With DFT-r2SCAN, we obtain for the C-N pair (interstitial C and interstitial N) in Cu (Fm-3m) (108-site supercell) a C–N separation in the most stable configuration found of 3.75 angstrom.
Calculations on the transition state of the gas-phase reaction Si(CH3)3(N(CH3)2) + Si(OCH3)(OSiH3)3 → Si(CH3)3(OSi(OSiH3)3) + N(CH3)3 (singlet path; second reactant: a molecular model of a methoxy group; surface modeled: silica) with ωB97X-D3(BJ) yield a r(C–N) for the bond being formed of 2.07 angstrom and a Mayer bond order of the incipient C···N bond of 0.44.